Simulation summary

hexagonal boron nitride, carbon dopant on a boron site (C$_\text{B}$) by HSE06 (remark: this method missed its lab check on levels) => emission linewidth at room temperature for hole capture by the 0 charge state 0.63 eV
amorphous oxide of In and Zn in the atomic ratio 1:1, O atom (of a hydroxyl; neighbours In at 2.12 Å (which has 5 O), In at 2.16 Å (5 O), Zn at 2.46 Å (5 O); H at 1.040 Å; 1.04 Å from the defect) at interstitial H (charge +1; as a hydroxyl; nearest metals Zn at 2.4 Å, In at 2.5 Å, Zn at 2.6 Å, In at 2.7 Å and Zn at 2.7 Å) by LAK with a full core hole on r2SCAN geometries (remark: such values missed their lab check; a learned potential made the glass; includes a lasting rearrangement of the glass) => oxygen K-edge absorption threshold shift ΔE relative to the same atom in the absence of the defect 1.63 eV, O K-edge XANES centroid shift (same atom, with defect minus without) 1.50 eV